GGA-PBE gives AuGaSe2 in P3m1, trigonal (P = 1 GPa) (remark: doubtful) a mean Fermi velocity of 3.055 10⁵ m/s.